We ran SevenNet-l3i5 (machine-learned potential) on NbLu2LiO6 [P21/c] (+1.6% biaxial strain in the (010) plane) and found that its ΔE vs. the undeformed cell is 2.793 meV per atom and its mean in-plane stress σ_∥ (positive = tensile) is 2.236 GPa.